First-principles data

With harmonic transition-state theory on RPBE//rev-vdW-DF2, we obtain for the decomposition of surface-bound HCOOH to surface-bound HCOO and H on Mo(110) with 2.7 coadsorbed CH2CHCH2 per nm² (cell cross-section 1.12 nm^2) (remark: further bonds break past the saddle) a log10 kf(200 °C) in s⁻¹ of 10.4, a log10 kf(300 °C) in s⁻¹ of 10.9, a log10 kf(400 °C) in s⁻¹ of 11.3 and a base-10 logarithm of the per-site reverse rate constant in s⁻¹ at 300 °C and unit coverages of -0.7.